MgLaAlPb2 (P3m1, No. 156) by PET-OMat-S (machine-learned potential) → formation energy -0.22 eV/atom
Zr2AlC MAX phase by HSE06 → formation energy -0.80 eV/atom
AuPd2Sn2Sb (R-3m) by PET-OMAD-S (machine-learned potential) → formation energy -0.24 eV/atom
MgPt2Ga (P4/mmm, No. 123) by PET-MAD-S 1.6 (machine-learned potential) → formation energy -0.81 eV/atom
Mg6HfZr2In3 (C2/m, No. 12) by SevenNet-0 (machine-learned potential) → formation energy -0.09 eV/atom
KCsAl2Si2 (P4mm, No. 99) by LDA → formation energy -0.14 eV/atom
Sc4BiSb3Se4 (I4mm, No. 107) by PET-OMat-S (machine-learned potential) → formation energy -1.06 eV/atom
Zr6CuAg (Pm-3, No. 200) by r²SCAN → formation energy 0.00 eV/atom